Calculated properties

## step in which adsorbed CHCHCHCHCHO and adsorbed O react to give adsorbed CHCHCHCCHO and adsorbed OH on Ir(111)
harmonic transition-state theory on r2SCAN+rVV10//rev-vdW-DF2 results
remark: the same calculation in rev-vdW-DF2 missed its lab check on barriers
log10 of the forward rate constant in s⁻¹ (200 °C, per site at unit coverages): 0.9
log10 of the forward rate constant in s⁻¹ (300 °C, per site at unit coverages): 3.2
log10 of the forward rate constant in s⁻¹ (400 °C, per site at unit coverages): 4.7
log10 of the backward rate constant in s⁻¹ (300 °C, per site at unit coverages): 2.6

## step in which adsorbed Mo(C2H5)Cl3 and adsorbed H react to give adsorbed MoCl3 and adsorbed C2H6 on Mo(110)
harmonic transition-state theory on RPBE//rev-vdW-DF2 results
remark: a bond is so stretched that an adsorbate may be little more than its pieces; further bonds break past the saddle
log10 of the forward rate constant in s⁻¹ (200 °C, per site at unit coverages): 3.0
log10 of the forward rate constant in s⁻¹ (300 °C, per site at unit coverages): 4.9
log10 of the forward rate constant in s⁻¹ (400 °C, per site at unit coverages): 6.2

## reaction Ru(cymene)* → Ru(cyclo[C(C(CH3)2)CHCHC(CH3)CHCH])* + H* on Ru(0001), cymene: p-cymene
harmonic transition-state theory on optB88-vdW//rev-vdW-DF2 results
remark: the same calculation in rev-vdW-DF2 missed its lab check on barriers
log10 of the forward rate constant in s⁻¹ (200 °C): 4.0
log10 of the forward rate constant in s⁻¹ (300 °C): 5.6
log10 of the forward rate constant in s⁻¹ (400 °C): 6.8
log10 of the backward rate constant in s⁻¹ (300 °C, per site at unit coverages): 2.9

## breakdown of CCHCHCHCCHC already adsorbed on rhodium (211) into CHCCHCHCHC* and adsorbed C
harmonic transition-state theory on r2SCAN+rVV10//rev-vdW-DF2 results
remark: the same calculation in rev-vdW-DF2 missed its lab check on barriers; the slab's lower magnetic state isn't used
log10 of the forward rate constant in s⁻¹ (200 °C): -0.4
log10 of the forward rate constant in s⁻¹ (300 °C): 2.0
log10 of the forward rate constant in s⁻¹ (400 °C): 3.7
log10 of the backward rate constant in s⁻¹ (300 °C, per site at unit coverages): -4.0

## CH3NCH* → CH3NC* + H* on the Si/Ti-terminated C54-TiSi2(131) surface (lattice parameters a < b < c)
harmonic transition-state theory on r2SCAN+rVV10//rev-vdW-DF2 results
remark: the same calculation in rev-vdW-DF2 missed its lab check on barriers
log10 of the forward rate constant in s⁻¹ (200 °C): 6.4
log10 of the forward rate constant in s⁻¹ (300 °C): 7.8
log10 of the forward rate constant in s⁻¹ (400 °C): 8.7
log10 of the backward rate constant in s⁻¹ (300 °C, per site at unit coverages): 10.4

## the reaction SiF3N(CH3)2* → SiF2N(CH3)2* + F* on Mo/Si-terminated tetragonal MoSi2(110)
harmonic transition-state theory on r2SCAN+rVV10//rev-vdW-DF2 results
remark: the same calculation in rev-vdW-DF2 missed its lab check on barriers; DFT didn't follow the whole path
log10 of the forward rate constant in s⁻¹ (200 °C): 7.5
log10 of the forward rate constant in s⁻¹ (300 °C): 8.3
log10 of the forward rate constant in s⁻¹ (400 °C): 8.9
log10 of the backward rate constant in s⁻¹ (300 °C, per site at unit coverages): 4.9
log10 of the reaction probability per collision from the gas (300 °C): -3.0